At the r²SCAN+rVV10 level, the band of the rock of CH3 bonded to Si (the 3rd highest in wavenumber of 3 such; one mode per cell) at the reacting site after the step O-H* + SiMe3(NMe2) → O-SiMe3* + HNMe2 on OH/Si(111) at 1 ML coverage (one OH atop each surface Si) (1.2 nm² cell) (remark: not checked against measurements; an idealized termination; the product may have lower forms) shows an infrared band strength per cell for out-of-plane polarisation of 0.1 km/mol.

At the DFT (PBEsol) level, the band of the rock of CH3 bonded to Si (the higher in wavenumber of 2 such; 2 modes per cell) at the reacting site after the step SiMe2(NMe2)2 → SiMe2(NMe2)* + NMe2* on bare α-Al2O3(0001) (1.4 nm² cell) (remark: not checked against measurements; other bonds also changed, which the equation doesn't show; the product may have lower forms) shows an infrared band strength per cell for out-of-plane polarisation of 77 km/mol.

At the DFT (PBEsol) level, the band of the antisymmetric Hf-Cl stretch of Cl bonded to Hf (mixed with the Hf-N stretch of NH2 bonded to Hf and Si; one mode per cell) at the reacting site after the step N-H* + HfCl4 → N-HfCl3* + HCl on NH2/NH-terminated amorphous Si3N4 (4.3 NH2/nm², 4.3 NH/nm²) (1.2 nm² cell) (remark: not checked against measurements; one small patch, and a learned potential made the glass; the product may have lower forms; less sure, as it couples to atoms that were held) shows an infrared band strength per cell for out-of-plane polarisation of 13 km/mol.

According to r²SCAN+rVV10, the band of the bend of OH bonded to Si (mixed with the Si-O stretch of OH bonded to Si; motion of the slab's own bonds; 2 modes per cell) at the reacting site before the step O-HfI3* + H2O → O-HfI2(OH)* + HI (earlier: HfI4 binds at O-H and loses I as HI) on Q³ α-cristobalite SiO2(101) surface (4.9 SiOH nm⁻²) (1.6 nm² cell) (remark: not checked against measurements) has an infrared band strength per cell for out-of-plane polarisation of 130 km/mol.

At the r²SCAN+rVV10 level, the band of the O-H stretch of OH bonded to Ti (one mode per cell) on hydroxylated anatase TiO2(001), with 4.7 terminal OH per nm² (1.3 nm² cell) (remark: not checked against measurements; the real surface's full reconstruction is left out) shows an infrared band strength per cell for out-of-plane polarisation of 63 km/mol.

At the DFT (PBEsol) level, the band of the O-H stretch of weakly hydrogen-bonded OH bonded to Ga (one mode per cell) at the reacting site before the step O-H* + Si(OEt)4 → O-Si(OEt)3* + EtOH on amorphous InGaZnO4 with 6.9 OH per nm² (1.2 nm² cell) (remark: not checked against measurements; one small patch, and a learned potential made the glass; rough, from few k-points) shows a sum of the two in-plane components of the infrared intensity per cell of 420 km/mol.

According to rev-vdW-DF2, the band of the rock of CH3 bonded to N (mixed with the umbrella of CH3 bonded to Si; the highest in wavenumber of 3 such; one mode per cell) at the reacting site after the step SiMe3* → SiMe2* + Me* (earlier: SiMe3(NMe2) dissociates at its bond to NMe2) on bare Al(111) (1.1 nm² cell) (remark: not checked against measurements; the product may have lower forms) has an infrared band strength per cell for out-of-plane polarisation of 0.9 km/mol.

According to DFT (PBEsol), the band of the free S-H stretch of hydrogen-bonded SH2 bonded to Zn (mixed with the S-H stretch of SH bonded to Zn; one mode per cell) on zinc-blende ZnS(110), with one H2S for each top Zn, a third of them split into SH and H (1.2 nm² cell) (remark: not checked against measurements; rough, from few k-points) has a sum of the two in-plane components of the infrared intensity per cell of 16 km/mol.

According to DFT (PBEsol), the band of the Si-Si stretch of SiH bonded to two Cl and Si (mixed with the symmetric Si-Cl stretch of Cl bonded to Si; motion of the slab's own bonds; one mode per cell) at the reacting site after the step SiH2Cl2(g) → SiHCl2* + H* (at the two atoms of one dimer (bare Si and bare Si)) on clean Si0.25Ge0.75(001)-2×1 (2.5 nm² cell) (remark: not checked against measurements; the product may have lower forms) has an infrared band strength per cell for out-of-plane polarisation of 4.5 km/mol.

At the DFT (PBEsol) level, the band of the bend of NH bonded to three Al (the 2nd highest in wavenumber of 4 such; one mode per cell) at the reacting site before the step N-H* + N-Hf(NH2)3* → (N)2Hf(NH2)2* + NH3 (earlier: HfCl4 binds at N-H and loses Cl as HCl, then NH3 replaces the grafted group's Cl with NH2, releasing HCl (three times)) on AlN(10-10), with one NH2 on each top Al and one H on each top N (0.9 nm² cell) (remark: not checked against measurements; another conformer than in r2SCAN+rVV10; rough, from few k-points) shows a sum of the two in-plane components of the infrared intensity per cell of 520 km/mol.

At the r²SCAN+rVV10 level, the band of the rock of CH3 bonded to N (mixed with the antisymmetric N-C stretch of CH3 bonded to N; the 3rd highest in wavenumber of 3 such; 2 modes per cell) at the reacting site after the step SiMe3(NMe2) → SiMe3* + NMe2* on ruthenium(0001) carrying a quarter monolayer of oxygen in hcp hollows, (2×2) (1.0 nm² cell) (remark: not checked against measurements; the product may have lower forms) shows an infrared band strength per cell for out-of-plane polarisation of 0.2 km/mol.

According to rev-vdW-DF2, the band of the skeletal bend at B bonded to two F and two Rh (mixed with the antisymmetric Rh-B stretch of B bonded to two F and two Rh; the lower in wavenumber of 2 such; one mode per cell) at the reacting site before the step F* + BF2* → BF3 (earlier: BF3 dissociates at its bond to F) on bare Rh(111) (1.0 nm² cell) (remark: not checked against measurements) has an infrared band strength per cell for out-of-plane polarisation of 1.0 km/mol.